* Ca4Ir2PdPtN4 (Fmmm): PET-OMat-S (machine-learned potential) mean atomic volume 17.1 Å3/atom
* SrPdZnSn2, slab cut parallel to the (100) plane, thickness ≈ 9 Å, indices referred to the ordered cell, Pt substituted for the outermost Pd: HSE12s+SOC work function 3.96 eV